First-principles data

trigonal MgZn$_5$O$_6$ (P3m1, trigonal); PBEsol+U; cell volume per atom: 10.9 Å3/atom
orthorhombic TaNbBi$_2$O$_{10}$ (Amm2, orthorhombic); DFT-HSE06; formation energy: -1.58 eV/atom